Computed values

## bilayer of ZrSSe (S-Zr-Se from the bottom) on GaSe with its upper layer shifted 1/6 of the cell's long diagonal from AbbA AcB stacking, letters from the bottom, anions uppercase, strained to a common lattice, AbbA BaC reached at 1/3
r2SCAN+rVV10 results
remark: not checked against measurements
E − E(AbbA BaC): 35.99 meV per unit cell
distance from the top atomic plane of the lower layer to the bottom atomic plane of the upper layer: 3.502 angstrom
ΔV (top vacuum − bottom vacuum): -161.7 mV

## antiparallel MgCl2/GaS heterobilayer with AbbA AcB stacking (MgCl2 on top), stacking written from the bottom layer up, anion sites capitalized, lattice mismatch fully accommodated by strain
optB86b-vdW results
remark: not checked against measurements
E − E(AbbA BaC): 53.24 meV per unit cell
distance from the top atomic plane of the lower layer to the bottom atomic plane of the upper layer: 3.665 angstrom
ΔV (top vacuum − bottom vacuum): 51.6 mV